DFT results

crystal; symmetry; functional; bulk modulus K [GPa]
RaB6; Pm-3m, no. 221; r2SCAN+rVV10; 149